DFT results

Formula; Symmetry; Method; Computed lowest direct G₀W₀ quasiparticle gap including SOC [eV]; Computed offset of the smallest direct gap above the band gap in G0W0 with SOC [eV]
Tl₂HfSeS₂; No. 11; G₀W₀@r²SCAN (with r²SCAN's spin-orbit coupling added); 1.71; 0.39
RaLaAuS₃; No. 63; G₀W₀@r²SCAN (with r²SCAN's spin-orbit coupling added); 2.71; 0.00
pyrite-type magnesium ditelluride; -; G₀W₀@r²SCAN (with r²SCAN's spin-orbit coupling added); 2.15; 0.00
Al₅As₃Se₃; No. 8; G₀W₀@r²SCAN (with r²SCAN's spin-orbit coupling added); 2.66; 0.00
ordered ZnSe₀.₇₅S₀.₂₅; No. 25; G₀W₀@r²SCAN (with r²SCAN's spin-orbit coupling added); 2.83; 0.00
InAsSe; No. 55; G₀W₀@r²SCAN (with r²SCAN's spin-orbit coupling added); 1.56; 0.15
AgAlTeSe; I212121; G₀W₀@r²SCAN (with r²SCAN's spin-orbit coupling added); 2.22; 0.00
zinc-blende ZnS; F-43m; G₀W₀@r²SCAN (with r²SCAN's spin-orbit coupling added); 3.71; 0.00
Tl₂Hg₃Te₄; No. 15; G₀W₀@r²SCAN (with r²SCAN's spin-orbit coupling added); 1.28; 0.00
Li₂Pb₂S₃; No. 166; G₀W₀@r²SCAN (with r²SCAN's spin-orbit coupling added); 1.59; 0.00
BaP₂; No. 14; G₀W₀@r²SCAN (with r²SCAN's spin-orbit coupling added); 1.32; 0.00
ordered CdSe₀.₈S₀.₂; No. 156; G₀W₀@r²SCAN (with r²SCAN's spin-orbit coupling added); 1.68; 0.00
InGaS₃; No. 36; G₀W₀@r²SCAN (with r²SCAN's spin-orbit coupling added); 3.16; 0.15
ZnBe₂S₃; No. 43; G₀W₀@r²SCAN (with r²SCAN's spin-orbit coupling added); 4.72; 0.00
ordered Mg₂.₅Zn₀.₅N₂; No. 59; G₀W₀@r²SCAN (with r²SCAN's spin-orbit coupling added); 2.50; 0.11
BaCaGe; No. 62; G₀W₀@r²SCAN (with r²SCAN's spin-orbit coupling added); 0.73; 0.00
2H-tungsten diselenide; No. 194; G₀W₀@r²SCAN (with r²SCAN's spin-orbit coupling added); 1.71; 0.32
CdAl2Se4; Fd-3m; G₀W₀@r²SCAN (with r²SCAN's spin-orbit coupling added); 2.79; 0.00
alpha-sodium metavanadate; -; G₀W₀@r²SCAN; 5.90; 0.02
ZrTaN3; Pnma; G₀W₀@r²SCAN (with r²SCAN's spin-orbit coupling added); 0.42; 0.00
Ge₂Sb₂Se₅; No. 164; G₀W₀@r²SCAN (with r²SCAN's spin-orbit coupling added); 0.43; 0.00
Pb₂Zn(BO₃)₂; No. 12; G₀W₀@r²SCAN (with r²SCAN's spin-orbit coupling added); 4.71; 0.62
Cd₂AuInSe₂S₂; No. 8; G₀W₀@r²SCAN (with r²SCAN's spin-orbit coupling added); 0.71; 0.04
Ag₂HgSiSe₂S₂; No. 5; G₀W₀@r²SCAN (with r²SCAN's spin-orbit coupling added); 1.58; 0.12
GeSiS₃; No. 14; G₀W₀@r²SCAN (with r²SCAN's spin-orbit coupling added); 3.32; 0.02
ZnAlAsSe; No. 160; G₀W₀@r²SCAN (with r²SCAN's spin-orbit coupling added); 2.75; 0.00
ordered Mg₀.₅Hg₀.₂₅Cd₀.₂₅Se; No. 121; G₀W₀@r²SCAN (with r²SCAN's spin-orbit coupling added); 2.28; 0.00
spinel zinc gallate; -; G₀W₀@r²SCAN (with r²SCAN's spin-orbit coupling added); 5.32; 0.25
CdAl₂GeN₄; No. 31; G₀W₀@r²SCAN (with r²SCAN's spin-orbit coupling added); 3.83; 0.13
Sr3V2O8; R-3m; G₀W₀@r²SCAN (with r²SCAN's spin-orbit coupling added); 6.33; 0.18
Ca₂BiO₂(AsO₄); No. 36; G₀W₀@r²SCAN (with r²SCAN's spin-orbit coupling added); 5.05; 0.01
Mg2GeO4; Pnma; G₀W₀@r²SCAN (with r²SCAN's spin-orbit coupling added); 6.82; 0.00